Computed values

the gas-phase abstraction Ni(tmeda)Cl2 + O → Ni(CH3N(CH3)CH2CHN(CH3)CH3)Cl2 + OH, tmeda: tetramethylethylenediamine; ωB97X-D3(BJ) (remark: spin-contaminated); first product's Hirshfeld charge on nickel 0.19 e